Computed values

Formula  Symmetry  Case  Theory  Remark  Total magnetic moment per atom [μB per atom]  expt.
face-centered cubic Co  -  -  rSCAN  -  1.83  saturation moment per atom = 1.7 μB (fcc, approximate value)
PbCr3P  P-421m, tetragonal  fixed Cr3SnP cell  GGA-PBEsol  doubtful  0.19  -
Ni2Ta4B  Fd-3m, cubic  -  GGA-PBE  -  0.00  -
V2LiO5  Pmn21, orthorhombic  -  r²SCAN  -  0.12  -
FePS3  C2/m  -1.2% biaxial strain in the (001) plane  optB88-vdW  not the ground state  0.00  -
WNi2CoO6  R3, rhombohedral  -  HSE  -  0.30  -
NiCo6Fe  Pm, monoclinic  -  GGA-PBEsol  -  1.59  -
Ga2Ti2Ca  P4/nmm, tetragonal  fixed CaTi2Pb2 cell  GGA-PBEsol  doubtful  0.30  -
FeRe3As10  P-1, triclinic  -  GGA-PBE  -  0.06  -
Al3Ni2Co  P4/mmm, tetragonal  (001) in-plane biaxial strain of +1%  WC  -  0.06  -
SnVS2Se2  -  free-standing 2D crystal  GGA-PBEsol  -  0.11  -
Ca2Cr2O5  Pbam  -1% biaxial strain in the (001) plane  HSE  not the ground state  0.67  -
Hg2FeBa2F10  C2/m, monoclinic  -  PBE+U  -  0.27  -
VHfS4  P2/m  -  HSEsol  -  0.17  -
Mn2LaGe2  I4/mmm, tetragonal  sheared by +1.12% between the [001] and [100] axes  GGA-PBE  -  0.81  unstrained Mn2LaGe2 (ThCr2Si2 type, I4/mmm): saturation moment per atom = 0.6 μB (powder, 4.2 K, at 20 kOe, Faraday method)
ErSi2  P6/mmm, hexagonal  under biaxial strain of -3% in the (0001) plane, other dimensions fixed  r²SCAN  -  0.91  -